GGA-PBE predicts that B₄Ir₆LuY (P6/mmm, hexagonal) has a formation enthalpy of -0.68 eV atom⁻¹. PBE+U predicts that Cs2KNi3F9 (P63/mmc) has a formation enthalpy of -2.62 eV atom⁻¹. DFT-LDA predicts that kagome FeSn (P6/mmm, hexagonal) (remark: not the ground state) has a formation enthalpy of 0.04 eV atom⁻¹. DFT-LDA gives RhZr (Pm3̄m, cubic) (remark: doubtful: it includes the strain energy of another functional's geometry) a formation enthalpy of -0.75 eV atom⁻¹. MACE-MPA-0 (machine-learned potential) predicts that Al₈Bi₃P₂Sb₃ (P3m1, trigonal) has a formation enthalpy of -0.11 eV atom⁻¹. DFT-LDA gives Al₂Cu₃O₆Y (C2/m, monoclinic) (remark: doubtful: it includes the strain energy of another functional's geometry) a formation enthalpy of -2.43 eV atom⁻¹. MACE-MPA-0 (machine-learned potential) predicts that AlPdScZn (F4̄3m, cubic) has a formation enthalpy of -0.66 eV atom⁻¹. RPBE predicts that Cd₂O₇Ta₂ (Fd3̄m, cubic) (remark: doubtful: it includes the strain energy of another functional's geometry) has a formation enthalpy of -2.18 eV atom⁻¹.